DFT results

Crystal & Space group & System & Functional & Remark & Result \\
\hline
ZrTi$_2$N$_3$ & R32, no. 155 & - & r2SCAN+D3(BJ)-ATM & - & mean density of states in a window of roughly ±0.4 eV centred on E$_F$ 0.338 states/eV per atom \\
SiSn & I2$_1$3, no. 199 & - & r2SCAN & - & mean density of states in a window of roughly ±0.4 eV centred on E$_F$ 0.298 states/eV per atom \\
Ir$_4$Pd$_2$In$_5$Ga & I4/mmm, no. 139 & - & SCAN & - & mean density of states in a window of roughly ±0.4 eV centred on E$_F$ 0.232 states/eV per atom \\
TiNb$_2$ & I4/mmm, no. 139 & - & vdW-DF3-opt2 & - & mean density of states in a window of roughly ±0.4 eV centred on E$_F$ 1.582 states/eV per atom \\
Hf$_4$ZrTiSn$_2$ & I4/mmm, no. 139 & - & LDA & - & mean density of states in a window of roughly ±0.4 eV centred on E$_F$ 1.181 states/eV per atom \\
Sc3CoNiPt & I4/mmm & - & HISS & - & mean density of states in a window of roughly ±0.4 eV centred on E$_F$ 0.374 states/eV per atom; spin polarization near the Fermi level 29.88 %; maximum local spin moment 1.667 μB \\
Nb$_4$Si$_3$GeSe$_4$ & I$\bar{4}$2m, no. 121 & - & rVV10 & - & mean density of states in a window of roughly ±0.4 eV centred on E$_F$ 0.470 states/eV per atom \\
TaMoS$_4$ & P1, no. 1 & - & r2SCAN+D3(BJ) & - & mean density of states in a window of roughly ±0.4 eV centred on E$_F$ 0.435 states/eV per atom; highest Γ-point phonon frequency of the simulation cell 407.7 cm⁻¹ \\
Co$_4$GaSn$_3$ & Pmmm, no. 47 & - & r2SCAN+rVV10 & - & mean density of states in a window of roughly ±0.4 eV centred on E$_F$ 0.253 states/eV per atom; spin polarization near the Fermi level 8.41 %; maximum local spin moment 0.978 μB \\
Ti$_6$Zn$_2$AlIn$_3$ & I4mm, no. 107 & - & WC & - & mean density of states in a window of roughly ±0.4 eV centred on E$_F$ 0.930 states/eV per atom \\
AgCuAlTe$_3$ & P1, no. 1 & - & optB86b-vdW & - & mean density of states in a window of roughly ±0.4 eV centred on E$_F$ 0.483 states/eV per atom \\
Ru$_{6}$WNbSi$_{4}$ & I4/mmm, #139 & - & HSE06 & - & mean density of states in a window of roughly ±0.4 eV centred on E$_F$ 0.346 states/eV per atom \\
Nb$_3$Ag$_2$ & Fmmm, no. 69 & - & HSE06 & - & mean density of states in a window of roughly ±0.4 eV centred on E$_F$ 0.506 states/eV per atom \\
TaNb3Se8 & R3m & - & rVV10 & - & mean density of states in a window of roughly ±0.4 eV centred on E$_F$ 0.713 states/eV per atom; highest Γ-point phonon frequency of the simulation cell 260.2 cm⁻¹ \\
yttrium trialuminide & R$\bar{3}$m, no. 166 & - & LDA & - & mean density of states in a window of roughly ±0.4 eV centred on E$_F$ 0.310 states/eV per atom \\
BaNbP$_2$O$_8$ & C2/m, no. 12 & - & LDA & doubtful: a missing or small moment may come from starting with too little spin, or none & mean density of states in a window of roughly ±0.4 eV centred on E$_F$ 0.530 states/eV per atom \\
YFeB & P4/nmm, no. 129 & - & r2SCAN+rVV10 & - & mean density of states in a window of roughly ±0.4 eV centred on E$_F$ 0.570 states/eV per atom; spin polarization near the Fermi level -29.93 %; maximum local spin moment 1.834 μB \\
Sc4Cu3Ag & Im-3m & - & LDA & - & mean density of states in a window of roughly ±0.4 eV centred on E$_F$ 0.870 states/eV per atom; Voigt–Reuss–Hill shear modulus 41.02 GPa; aggregate Young's modulus Y (VRH) 109.1 GPa; mixing energy relative to ScAg and ScCu in the Pm$\bar{3}$m structure 22.36 meV/atom; Hill-averaged Poisson ratio 0.330; polycrystalline longitudinal sound velocity 5.207 km s⁻¹ \\
PdAl$_4$Si & I4$_1$/amd, no. 141 & - & LDA & - & mean density of states in a window of roughly ±0.4 eV centred on E$_F$ 0.288 states/eV per atom \\
Pt4S2Se5Te & P3m1 & +1% biaxial strain in the (0001) plane & TM & - & mean density of states in a window of roughly ±0.4 eV centred on E$_F$ 0.275 states/eV per atom \\
Co$_2$ZnSn & I4/mmm, no. 139 & - & r2SCAN & - & mean density of states in a window of roughly ±0.4 eV centred on E$_F$ 0.641 states/eV per atom; spin polarization near the Fermi level -18.82 %; maximum local spin moment 0.752 μB \\
FeMn$_4$ & I4/m, no. 87 & pressure: 12 GPa & r2SCAN & - & mean density of states in a window of roughly ±0.4 eV centred on E$_F$ 0.840 states/eV per atom; maximum local spin moment 2.103 μB \\
Cu$_4$Ni$_2$Sn$_3$Sb$_3$ & R32, no. 155 & - & r2SCAN+SOC & - & mean density of states in a window of roughly ±0.4 eV centred on E$_F$ 0.385 states/eV per atom \\
PtSn$_4$ & Ccce, no. 68 & - & rSCAN & - & mean density of states in a window of roughly ±0.4 eV centred on E$_F$ 0.318 states/eV per atom \\
Mn$_3$FeRu$_2$Ni$_3$Ga$_3$ & Imm2, no. 44 & - & SCAN+rVV10 & - & mean density of states in a window of roughly ±0.4 eV centred on E$_F$ 0.508 states/eV per atom; spin polarization near the Fermi level 64.98 %; maximum local spin moment 3.408 μB \\
Nb$_3$WO$_8$ & Pm$\bar{3}$m, no. 221 & - & vdW-DF-cx & - & mean density of states in a window of roughly ±0.4 eV centred on E$_F$ 1.066 states/eV per atom \\
Ni2AuSn & I4/mmm & - & MS-B86bl & - & mean density of states in a window of roughly ±0.4 eV centred on E$_F$ 0.558 states/eV per atom \\
SnTi$_2$Se$_6$ & R$\bar{3}$, no. 148 & - & rVV10 & - & mean density of states in a window of roughly ±0.4 eV centred on E$_F$ 0.449 states/eV per atom; Voigt–Reuss–Hill shear modulus 13.38 GPa; aggregate Young's modulus Y (VRH) 35.89 GPa; C11 76.74 GPa; C12 39.19 GPa; C13 24.01 GPa \\
Ba$_4$Cd & P$\bar{1}$, no. 2 & - & HSE06 & - & mean density of states in a window of roughly ±0.4 eV centred on E$_F$ 1.095 states/eV per atom; highest Γ-point phonon frequency of the simulation cell 83.81 cm⁻¹ \\
InBi$_2$Te & P$\bar{1}$, no. 2 & - & HSE06 & - & mean density of states in a window of roughly ±0.4 eV centred on E$_F$ 0.235 states/eV per atom \\
Nb3SeO8 & C2/m & - & LDA & - & mean density of states in a window of roughly ±0.4 eV centred on E$_F$ 0.608 states/eV per atom \\
Sn$_4$SeTe$_7$ & Cm, no. 8 & with the lattice vectors of Mo$_4$SeTe$_7$ & rev-vdW-DF2 & - & mean density of states in a window of roughly ±0.4 eV centred on E$_F$ 0.582 states/eV per atom \\